DFT results

Au$_2$Cu$_2$Sn$_3$Bi (#156), (11$\bar{2}$0) surface, 6.4 Å thick film; HSE06; electron work function: 4.30 eV
CoNi3Cu2 (P3m1), (11-20) surface, 7.4 Å film; PBEsol; surface energy per unit area: 2.49 J/m2
BaPt$_4$Pd$_8$ (#12); r2SCAN+SOC; electronic density of states near the Fermi level (within about 0.4 eV): 1.099 states/eV per atom
ScAuIn (#189); BEEF-vdW; electronic density of states near the Fermi level (within about 0.4 eV): 0.465 states/eV per atom